Q: What does DFT (r2SCAN) give for a neutral Cr-on-Sb antisite in CrMnSb2O8 (Cmmm) (24-atom cell, from the pure elements) (remark: not the ground state; doubtful)?
A: The energy of formation is -1.4 eV.

Task: estimate the r²SCAN+rVV10 result for neutral antisite Ga on the In sublattice (site 2 of 5) in In5Ga3As8 (indium gallium arsenide) (Pm) (32-atom supercell, elemental reference states).
Answer: energy of formation -0.1 eV

Task: estimate the DFT (r2SCAN) result for a neutral missing Pd atom (site 2 of 5) in MgVPd14 intermetallic (P4/mmm) (32-atom supercell, elemental reference states).
Answer: energy of formation 1.2 eV

Q: What does DFT (PBEsol) give for a neutral Ag vacancy (site 3 of 4) in Au4Ag7Sb (C2/m) (36-atom cell, from the pure elements)?
A: The energy of formation is 0.4 eV.

Task: estimate the SevenNet-l3i5 (machine-learned potential) result for a neutral Na interstitial in NaBaZrNbO6 (F-43m) (30-atom cell, from the pure elements).
Answer: energy of formation 0.6 eV

Q: What does DFT (PBEsol) give for a neutral missing Se atom (site 6 of 6) in a sheet of SnPt3S2Se6 (36-atom supercell, elemental reference states)?
A: The energy of formation is 2.1 eV.

Q: What does DFT (r2SCAN) give for a neutral Mo interstitial in molybdenum(VI) dichloride dioxide (Cc) (30-atom supercell, elemental reference states) (remark: doubtful: it includes the strain energy of another functional's geometry)?
A: The energy of formation is 0.0 eV.

Q: What does hybrid DFT (HSE06) give for a neutral missing As atom (site 1 of 2) in La4BiAs2Te (P2/m) (32-atom supercell, elemental reference states) (remark: doubtful: it includes the strain energy of another functional's geometry)?
A: The energy of formation is 4.4 eV.

Task: estimate the PET-OMat-S (machine-learned potential) result for neutral antisite Co on the Ni sublattice (next to 4 Co and 8 Fe) in Fe6Co3PtNi2 intermetallic (Imm2) (36-atom supercell, elemental reference states) (remark: doubtful: it relaxed to a cell whose proportions differ from the given one's by over 8%).
Answer: energy of formation 0.1 eV

Q: What does PET-MAD-S 1.6 (machine-learned potential) give for a neutral Zn vacancy (next to 1 Se and 3 Te) in HgZn3SeTe3 (Amm2) (32-atom cell, from the pure elements)?
A: The energy of formation is 1.9 eV.

Task: estimate the BEEF-vdW result for neutral interstitial N in Mo3MnGa2C2 (molybdenum manganese gallium carbide) (P3m1) (32-atom supercell, elemental reference states) (remark: doubtful: it includes the strain energy of another functional's geometry).
Answer: energy of formation 1.1 eV

Q: What does hybrid DFT (HSE06) give for a neutral missing Ca atom (next to 3 Au, 1 Ca and 12 Pd) in Ca3Pd8Au intermetallic (Cm) (36-atom supercell, elemental reference states) (remark: doubtful: it includes the strain energy of another functional's geometry)?
A: The energy of formation is 4.0 eV.

Q: What does DFT (r2SCAN) give for a neutral Ni vacancy in RhPtNiAl3 (P4mm) (24-atom cell, from the pure elements) (remark: doubtful)?
A: The energy of formation is 1.1 eV.

Task: estimate the MACE-MPA-0+D3(BJ) (machine-learned potential) result for neutral antisite Ag on the Bi sublattice (site 1 of 2) in LiAgBi2Se4 (lithium silver bismuth selenide) (P2/m) (32-atom supercell, elemental reference states).
Answer: energy of formation 1.1 eV

Task: estimate the r²SCAN+SOC result for a neutral missing Ag atom (site 1 of 3) in Ag6Zn6Sn intermetallic (C2/m) (26-atom supercell, elemental reference states).
Answer: energy of formation 0.6 eV

Q: What does hybrid DFT (HSE06) give for neutral antisite Ni on the Ir sublattice (8-fold site) in Ir2PtNiAl4 intermetallic (P4mm) (32-atom supercell, elemental reference states) (remark: doubtful: it includes the strain energy of another functional's geometry)?
A: The energy of formation is 1.1 eV.

Q: What does r²SCAN+D3(BJ)-ATM give for a neutral missing Pd atom in PdCu4 intermetallic (C2/m) (Pd-rich limit, 30-atom supercell)?
A: The energy of formation is 1.6 eV.

Q: What does DFT (r2SCAN) give for neutral interstitial O in Ni3CuAl4 intermetallic (Im-3m) (32-atom supercell, elemental reference states)?
A: The energy of formation is -0.7 eV.

Q: What does r²SCAN+D3(BJ)+SOC give for a neutral Po vacancy in Ag2Ga2Se3Po (C2) (32-atom cell, from the pure elements) (remark: doubtful: it includes the strain energy of another functional's geometry)?
A: The energy of formation is 1.3 eV.

Q: What does MS-PBEl give for neutral interstitial H in Zn7Al intermetallic (C2/m) (Al-rich limit, 32-atom supercell) (remark: doubtful: it includes the strain energy of another functional's geometry)?
A: The energy of formation is 1.1 eV.

Task: estimate the r²SCAN+SOC result for a neutral missing Si atom (site 5 of 8) in SnGe2Si4 (R3m) (42-atom supercell, elemental reference states) (remark: doubtful: it includes the strain energy of another functional's geometry).
Answer: energy of formation 1.5 eV

Task: estimate the DFT (PBEsol) result for a neutral missing Sc atom (site 2 of 2) in Sc3SiSe2 (C2/c) (36-atom supercell, elemental reference states) (remark: doubtful).
Answer: energy of formation 3.0 eV

Task: estimate the MACE-MPA-0 (machine-learned potential) result for a neutral P interstitial in In5GaP5As (Pmm2) (24-atom supercell, elemental reference states).
Answer: energy of formation 2.1 eV

Q: What does PET-OMAD-S (machine-learned potential) give for a neutral missing Te atom (site 2 of 8) in WTiMo2Te8 (tungsten titanium molybdenum telluride) (P1) (24-atom supercell, elemental reference states) (remark: doubtful: it includes the strain energy of another functional's geometry)?
A: The energy of formation is 2.2 eV.

Q: What does SevenNet-0 (machine-learned potential) give for a neutral missing La atom in LaY3O6 (lanthanum yttrium oxide) (R3) (70-atom supercell, elemental reference states)?
A: The energy of formation is 10.3 eV.

Task: estimate the DFT (r2SCAN) result for a neutral missing Si atom in calcium fluorosilicate (R-3) (32-atom supercell, elemental reference states).
Answer: energy of formation 20.8 eV

Q: What does DFT (PBEsol) give for a neutral In-on-As antisite (site 1 of 4) in InGa5P2As4 (Cm) (36-atom cell, from the pure elements) (remark: doubtful)?
A: The energy of formation is 2.1 eV.

Task: estimate the SOGGA result for a neutral missing Ga atom (site 3 of 5) in Sc3ZrGa12 intermetallic (P4/mmm) (32-atom supercell, elemental reference states) (remark: doubtful: it includes the strain energy of another functional's geometry).
Answer: energy of formation 1.1 eV

Q: What does DFT (PBEsol) give for a neutral Te interstitial in GeBiSbTe4 (P2) (28-atom cell, from the pure elements)?
A: The energy of formation is 0.6 eV.

Task: estimate the hybrid DFT (HSE06) result for a neutral missing Sn atom (next to 2 Ge and 2 Sn) in Sn3Ge7Si2 (C2) (36-atom supercell, elemental reference states) (remark: doubtful: it includes the strain energy of another functional's geometry).
Answer: energy of formation 1.7 eV

Q: What does rVV10 give for a neutral missing S atom (site 3 of 3) in In4Ga4S3Se5 (P3m1) (48-atom supercell, elemental reference states)?
A: The energy of formation is 2.8 eV.

Q: What does DFT (r2SCAN) give for neutral antisite Cu on the Si sublattice in Cu2SiSe4 (I-42m) (35-atom supercell, elemental reference states)?
A: The energy of formation is 2.0 eV.